First-principles data

Compound, Space group, Theory, Formation energy from the elements [eV atom⁻¹]
intermetallic MoCo₄Al₃, P4/mmm, DFT-LDA, -0.45
Hf2PS2, R-3m, RPA@r2SCAN, -1.58